1. amorphous multicomponent oxide with In, Ga and Zn cations in a mole ratio of 1:1:4, O atom (bonded to 4 Zn; 3.36 Å from the defect) at interstitial H (charge -1; as H on metal; nearest metals Zn at 1.7 Å, Zn at 1.8 Å, Zn at 2.4 Å, Zn at 2.6 Å and Zn at 2.6 Å): DFT (r2SCAN) (remark: not checked against measurements; a learned potential made the glass; usually not the lowest form at this charge; without the cell's charged background, about 0.2 eV higher per unit of positive charge; with the core hole its sign may differ) initial-state O 1s binding-energy shift (relative to its element's mean in the defect-free film) 0.28 eV, initial-state O 1s binding-energy shift (relative to the same atom without the defect) -0.01 eV
2. bare Ru(0001) versus methylated amorphous SiO2 (a model of SiOCH), with 2.8 Si-CH3 and 1.4 OH per nm², initial uptake of (2,4-dimethylpentadienyl)(ethylcyclopentadienyl)ruthenium after the inhibitor aniline (100 Pa; a layer with a one-molecule gap in each cell wherever it stays), under 10 Pa of precursor: transition-state theory on rev-vdW-DF2//r2SCAN+rVV10 (no better than guessing on published processes) (remark: this method missed its lab check on sticking probabilities; first steps on ideal surfaces, not a film's selectivity; one patch of a glass that a learned potential made; the slab may have a lower form; this approach missed its lab check on selectivity; uptake on Ru(0001) may be too high; uptake on SiOCH is rough) log10 of the uptake rate on Ru(0001) over that on SiOCH (250 °C) 10.9, log10 of the uptake rate on Ru(0001) over that on SiOCH (350 °C) 9.7
3. gaseous butyrolactone⁺, doublet, cation of: γ-butyrolactone: ωB97X-D3(BJ) zero-point energy 2.668 eV
4. the reaction NH2NH* → NH2* + NH* on Mo(111): optB88-vdW//rev-vdW-DF2 (remark: the same calculation in rev-vdW-DF2 missed its lab check) activation barrier from the adsorbed reactant 0.31 eV
5. clean (100) surface of TiN, reaction iPrOH → C3H7O* + H* (by C-H scission, on the surface's metal atoms; iPrOH = isopropanol), 1.16 nm² surface unit cell: r2SCAN+rVV10 (remark: this method missed its lab check on barriers; its electronic state is in doubt) activation barrier (from the adsorbed state) 1.80 eV
6. a-In-Ga-O (cation ratio In:Ga = 1:1), In atom (bonded to 4 O and 1 H; to 4 O without the defect; 2.30 Å from the defect) at interstitial H (charge -1; as H on metal; nearest metals In at 1.8 Å, Ga at 2.1 Å, In at 2.3 Å, Ga at 3.3 Å and In at 3.4 Å): DFT (r2SCAN) (remark: not checked against measurements; a learned potential made the glass; usually not the lowest form at this charge; without the cell's charged background, about 0.2 eV higher per unit of positive charge; with the core hole its sign may differ) initial-state In 1s binding-energy shift (relative to its element's mean in the defect-free film) 0.11 eV, initial-state In 1s binding-energy shift (relative to the same atom without the defect) -0.11 eV
7. (0001) surface of ruthenium with every fcc hollow occupied by one hydrogen atom, I atom (bonded to 3 Ru of the surface) of reacted SiI4 (split into I3Si (on Ru) and I (on Ru)), coverage 0.99 × 10¹⁴ cm⁻²: RPBE ΔSCF on r2SCAN+rVV10 geometries (remark: not checked against measurements; other products may be lower) core-level I 3d5/2 binding-energy shift (relative to I bonded to Si in gaseous SiI4, after adding the adsorbate-free surface's work function) -2.02 eV
8. a-InGaZnO4 (cooling rate 270 K/ps), Ga atom (neighbours O at 1.80, 1.83 and 1.90 Å; nearest metal In at 2.95 Å; 1.83 Å from the defect) with the most spin in its sphere at an O vacancy (charge +1; the missing O was bonded to 2 In and 1 Ga; nearest metals Ga at 1.8 Å, In at 2.0 Å, In at 2.5 Å, Ga at 3.5 Å and In at 3.5 Å): DFT (r2SCAN) (remark: a learned potential made the glass; this form is never the stable one in HSE06) net s spin on the atom (in its PAW sphere) 0.112 electrons, net p spin on the atom (in its PAW sphere) 0.114 electrons, net d spin on the atom (in its PAW sphere) 0.004 electrons
9. pair of neutral Be and Zr atoms in vacuum, lowest-energy state found, zero impact parameter, as a function of c.m. collision energy: scalar-relativistic ωB97M-V (remark: not checked against measurements) distance of closest approach (at 1 eV) 1.862 Å, distance of closest approach (at 3 eV) 1.598 Å, distance of closest approach (at 10 eV) 1.270 Å, distance of closest approach (at 30 eV) 1.028 Å, distance of closest approach (at 100 eV) 0.769 Å, distance of closest approach (at 300 eV) 0.543 Å
10. 2H-MoTe2, substitutional Sb impurity at the Mo site (Sb(Mo)): hybrid DFT (HSE06) distance from the Sb atom to its nearest neighbour, Te (charge -2) 2.85 Å, displacement of the Sb atom from the lattice site (charge -2) 0.44 Å
11. interstitial H in amorphous In-Zn oxide (In:Zn = 5:1), 174-atom sample no. 1: HSE06 + transition-state theory with r2SCAN prefactors (remark: a learned potential made the glass; the activation energy is too high, to judge by measurements) activation energy of the defect's diffusivity (charge +1, 100 to 400 °C) 1.09 eV, log10 of the diffusivity's Arrhenius prefactor in cm²/s (charge +1, 100 to 400 °C) -2.4
12. α-Al2O3, substitutional C impurity at the Al site (C(Al)), charge +3, C1 but nearly C3 symmetry, atom: the defect's C, with 3 O as neighbours: DFT (r2SCAN) single-atom (Einstein) wavenumber (stiffest axis, with all other atoms held) 1233 cm-1, single-atom (Einstein) wavenumber (middle axis, with all other atoms held) 1215 cm-1, single-atom (Einstein) wavenumber (softest axis, with all other atoms held) 734 cm-1
13. MoSi2, [1-11] step on the (110) surface, C11b structure, unreconstructed, one layer high, from the vicinal (4 3 -1) surface with terraces 13.7 Å wide, lowest-energy edge termination in PBEsol at midway chemical potentials, whose least coordinated atom is Si with 5 neighbours, stoichiometric: LDA on rescaled PBEsol geometries (remark: the same calculation in r2SCAN+rVV10 missed its lab check) step formation energy per period 563 meV, step formation energy per length 125.2 meV/Å
14. the reaction Ir(CH2CHCH2)3(g) → Ir(s) + 3/2 CH3CHCH2(g) + 3/2 CH2CCH2(g): ωB97M(2) with measured sublimation enthalpies (remark: the same calculation in ωB97M-V missed its lab check) reaction enthalpy at 298 K 1.50 eV
15. fluorinated monoclinic HfO2(-111), with 18.3 F per nm², surface Hf atom (bonded to 3 O and 4 F, and to O of the adsorbate; 2.1 Å below the adsorbate-free surface's top heavy atom) beside intact adsorbed EtOH, coverage 0.76 per nm²: r2SCAN ΔSCF on r2SCAN+rVV10 geometries (remark: its lab check passed, but had no case like this; the surface is metastable, as it has a lower form; its calibration, in a metal, may not carry over; a bond of the surface opens; less sure for a transition metal in a compound) core-level Hf 4f7/2 binding energy (from the vacuum level of the adsorbate-free surface, calibrated to one measured line) 24.80 eV
16. interstitial hydrogen in amorphous indium zinc oxide (In:Zn = 2:1), sample #8, 168 atoms: HSE06 (relaxed in HSE06) (remark: a learned potential made the glass; the activation energy is too high, to judge by measurements; corrected for the glass's own relaxation) long-range migration barrier from the deepest site (charge +1) 1.34 eV